GaIn$_2$K$_3$O$_6$ [C2/m] was studied in r2SCAN meta-GGA, where its mean distance from the K site to its 2 nearest neighbours equals 2.654 Å.